## SnP2Se6 (R3, #146), carriers: holes
HSE06 without spin-orbit coupling, averaged at 300 K, over all directions results
direction-averaged hole mass m_h* from HSE06 without SOC: 0.90 m_0